Simulation summary

[rev-vdW-DF2] HfPtS4 (P1) (remark: doubtful): electron band mass = 0.78 m_0
[PBEsol+D3] rhombohedral PbLa2SrO6 (R-3): electron band mass = 0.59 m_0
[DFT (PBEsol)] monoclinic GaAlTeSSe (Pc), +2.25% shear strain between [100] and [010]: electron band mass = 0.89 m_0
[DFT (PBEsol)] tetragonal AlBiLa2O6 (I4/m): electron band mass = 0.91 m_0
[HSE06+D3(BJ)] monoclinic C2H6Mg (P2_1/c): electron band mass = 0.47 m_0
[r2SCAN+rVV10] trigonal TiCaN2 (P3m1): electron band mass = 2.23 m_0
[revTPSS] tetragonal CaSrSe4 (P4/nbm): electron band mass = 0.40 m_0
[HSE06+D3] orthorhombic IF5 (iodine pentafluoride) (Cmc2_1) (remark: doubtful): electron band mass = 1.24 m_0
[r2SCAN+D3(BJ)] β-TeO2 (Pbca), -1.5% biaxial strain in the (001) plane: electron band mass = 0.50 m_0
[r2SCAN meta-GGA] tetragonal AlZn2LiO4 (I-42m): electron band mass = 0.34 m_0
[r2SCAN+D3(BJ)] triclinic C10H10Cl2CdN6O2 (P-1) (remark: doubtful): electron band mass = 4.41 m_0
[HLE16] tetragonal ZrKRbCl6 (I-4) (remark: doubtful): electron band mass = 4.74 m_0
[DFT (PBEsol)] monoclinic FeLiBr2I2 (C2), -0.75% biaxial strain in the (001) plane (remark: doubtful): electron band mass = 3.77 m_0
[r2SCAN meta-GGA] trigonal Ga4In3BN8 (P3m1): electron band mass = 0.13 m_0
[mBJ] orthorhombic Ti2LaKO6 (Amm2): electron band mass = 0.88 m_0
[EV93] monoclinic Ga4CaO7 (C2/c), +1.5% uniaxial strain along [010], other dimensions held: electron band mass = 0.39 m_0
[DFT-LDA] orthorhombic HfO2 (hafnium oxide) (Pbcn): electron band mass = 0.95 m_0
[HSE06 hybrid DFT] monoclinic Ga4SnTe7 (Pc) (remark: doubtful): electron band mass = 0.31 m_0
[rVV10] C16H10ZnN4S4 (C2), +2% biaxial strain in the (010) plane, other dimensions held (remark: doubtful): electron band mass = 3.31 m_0
[AK13] rhombohedral Ga2CaGeO6 (R-3): electron band mass = 0.51 m_0
[DFT (PBEsol)] Ag2MgSiO4 (I-4), at 2 GPa: electron band mass = 0.36 m_0
[rSCAN] scheelite-type potassium pertechnetate, +1.6% biaxial strain in the (001) plane, other dimensions held: electron band mass = 2.73 m_0
[HLE16] tetragonal In2Al3AgSe8 (P-4): electron band mass = 0.31 m_0
[rVV10] triclinic C26H18Se2 (P-1) (remark: doubtful: the cell isn't fully relaxed): electron band mass = 8.24 m_0